DFT results

Formula  Symmetry  System  Theory  Result
triclinic ScSbS2  #1  on the lattice of ScBiS2  PBEsol  mean nearest-neighbour distance 2.526 Å; mean bond length between the Sb site and its 4 nearest neighbours 2.826 Å
trigonal Au2AgSn2  #156  on the lattice of Pd2AgSn2  r2SCAN  mean nearest-neighbour distance 2.666 Å; mean bond length between the Au site and its 11 nearest neighbours 2.910 Å